Calculated properties

monoclinic Cu5Ir [C2/m] by r2SCAN meta-GGA (remark: metallic, and in good metals electrons carry most of the heat) -> ratio of bulk modulus to shear modulus 3.08, longitudinal speed of sound 4.80 km/s, shear-wave speed c_s 2.29 km/s, average elastic wave velocity v_m 2.57 km/s, Debye temp. 334 K, minimum lattice contribution to the thermal conductivity 0.99 W/(m·K)